| Compound | System | Theory | Remark | Shift of the electron barrier (positive if the effective work function rises) [eV] |
|---|---|---|---|---|
| substitutional Al_N in the a-HfO2-based stack between TiN(111) electrodes, O excess 5.2 nm⁻² | in the electrode's outer plane at interface 1, at a site bonded to 6 Ti, 8.6×10¹³ per cm² | HSE06 | one site in one model; the defect moves or rebonds away from this site; includes a wider rearrangement of the stack; run without spin; only its sign was checked against measurements | 0.43 |